Computed values

| formula | symmetry | case | method | remark | result |
|---|---|---|---|---|---|
| Sn₃Si₁₃ | Pm | P substituting for Si (site 4 of 13), sublattice concentration 1/26 | r2SCAN-L | - | computed electronic gap between occupied and empty levels 0.000 eV |
| Ge2Si3 | Imma | Ga substituting for Si (site 1 of 3), 8.33% Ga | GFN1-xTB (tight binding) | - | computed electronic gap between occupied and empty levels 0.000 eV |
| MgZn₅Te₆ | P3m1 | Sb substituting for Te (site 5 of 6), sublattice concentration 1/18 | DD-r2SCANH | - | computed electronic gap between occupied and empty levels 0.000 eV |
| beta-PbO₂ | - | Sc substituting for Pb, sublattice concentration 1/8 | GAM | - | computed electronic gap between occupied and empty levels 0.000 eV |
| Ga₆Al₂P₂SiSb₅ | P1 | close dopant pair | PBEsol | - | computed electronic gap between occupied and empty levels 0.000 eV |
| LaSbO₄ | C2/c | N substituting for O (4-fold site), sublattice concentration 1/16 | HSE06 | - | computed electronic gap between occupied and empty levels 2.522 eV; total magnetic moment per cell 1 μ_B; highest spin magnetic moment among all atomic sites 0.720 μ_B |
| PbSnSe₂ | P2/m | P substituting for Se (site 4 of 4), sublattice concentration 1/16 | LDA | - | computed electronic gap between occupied and empty levels 0.000 eV |
| Ag₂InAsTe₄ | I4̄ | Pb substituting for As, sublattice concentration 1/4 | WC | - | computed electronic gap between occupied and empty levels 0.000 eV |
| Ge₇Si | Pm | neutral vacancy on the Ge sublattice (site 4 of 14), periodic cell with 32 atoms | HSE06 | - | computed electronic gap between occupied and empty levels 0.000 eV |
| reidite (ZrSiO₄) | I4₁/a | Zn substituting for Si, sublattice concentration 1/8 | HSE06 | doubtful: the run may have ended in a false, metastable or unconverged electronic or spin state | computed electronic gap between occupied and empty levels 0.000 eV |
| hexagonal YGaO₃ | P6₃cm | Hf substituting for Ga, sublattice concentration 1/6 | HSE06 | - | computed electronic gap between occupied and empty levels 0.000 eV |
| hexagonal K₃Bi | P6₃/mmc | Sn substituting for Bi, sublattice concentration 1/6 | PBEsol | doubtful: the moment doesn't fit the electron count, so bands are partly filled on this k-mesh | computed electronic gap between occupied and empty levels 0.000 eV |
| Cu₂HgSnS₄ | I4̄2m | - | optB88-vdW | - | computed electronic gap between occupied and empty levels 0.020 eV |
| Cd2HgS2Te | I-4m2 | Sb substituting for Te, 1 in 5 | r2SCAN+D3(BJ) | - | computed electronic gap between occupied and empty levels 0.000 eV |
| 2H delafossite CuAlO₂ | - | Ru substituting for Al, 25% Ru-doped | OFR2 | - | computed electronic gap between occupied and empty levels 0.000 eV |
| CdZn5S5Se | Cm | neutral Zn vacancy (site 2 of 5), 36-atom cell | HSE06 | doubtful: the run may have ended in a false, metastable or unconverged electronic or spin state | computed electronic gap between occupied and empty levels 0.000 eV |
| W₃MoS₇Te | P3m1 | Cl substituting for S (site 2 of 7), sublattice concentration 1/28 | HSE06+D3(BJ) | - | computed electronic gap between occupied and empty levels 0.000 eV; highest spin magnetic moment among all atomic sites 0.423 μ_B |
| MgPb₃Sn₂Se₆ | P3m1 | Bi substituting for Pb (site 2 of 3), 11.1% Bi-doped | HSE06 | - | computed electronic gap between occupied and empty levels 0.000 eV |
| CdHg3STe3 | Amm2 | Sb substituting for Te (next to 4 Hg), 16.7% Sb | HSE06 | - | computed electronic gap between occupied and empty levels 0.000 eV |
| cubic TiS₂ | Fd3̄m | P substituting for Ti, sublattice concentration 1/16 | r2SCAN | - | computed electronic gap between occupied and empty levels 0.000 eV |
| 4H-SiC | P6₃mc | Na substituting for Si (site 2 of 2), sublattice concentration 1/16 | HSE06 | - | computed electronic gap between occupied and empty levels 0.000 eV |
| CdHgSSe | Cm | Bi substituting for S (site 1 of 4), sublattice concentration 1/8 | r2SCAN | - | computed electronic gap between occupied and empty levels 0.000 eV |
| Hf₂Sn₂S₅Se₃ | Pm | Te substituting for S (site 3 of 5), 20% Te-doped | rev-vdW-DF2 | - | computed electronic gap between occupied and empty levels 0.000 eV |
| D019 Ti₃Al | - | Re substituting for Ti, sublattice concentration 1/18 | HSE06 | - | computed electronic gap between occupied and empty levels 0.000 eV |
| Rb₂ZnGe | Cmcm | neutral antisite Zn on the Ge sublattice, periodic cell with 32 atoms | r2SCAN | - | computed electronic gap between occupied and empty levels 0.150 eV |
| LiPVO₄F | P1̄ | Sn substituting for P, sublattice concentration 1/4 | HISS | - | computed electronic gap between occupied and empty levels 3.756 eV; total magnetic moment per cell 7 μ_B; highest spin magnetic moment among all atomic sites 1.642 μ_B |
| K₂MnCl₄Br₂ | I4/mmm | Re substituting for Mn, sublattice concentration 1/4 | HSE06 | - | computed electronic gap between occupied and empty levels 1.063 eV; total magnetic moment per cell 12 μ_B; highest spin magnetic moment among all atomic sites 3.326 μ_B |
| K₂SrSnCl₆ | R3 | neutral interstitial Li atom, periodic cell with 30 atoms | DD-r2SCANH | - | computed electronic gap between occupied and empty levels 3.379 eV; total magnetic moment per cell 1 μ_B; highest spin magnetic moment among all atomic sites 0.373 μ_B |
| Ga3Al3AsSb5 | P3m1 | neutral Ga-on-Sb antisite (site 1 of 5), 36-atom cell | r2SCAN | doubtful: the moment doesn't fit the electron count, so bands are partly filled on this k-mesh | computed electronic gap between occupied and empty levels 0.000 eV |
| In8N3As5 | Pmm2 | Si substituting for As (site 1 of 3), 1 in 10 | HSE06 | - | computed electronic gap between occupied and empty levels 0.000 eV |
| Al₄NP₂As | Cm | - | PBEsol | - | computed electronic gap between occupied and empty levels 0.176 eV |
| Sr₂CoTaO₆ | Fm3̄m | - | HISS | doubtful: the cells may be in different spin or electronic states, so their differences needn't come from the stated change | computed electronic gap between occupied and empty levels 4.863 eV |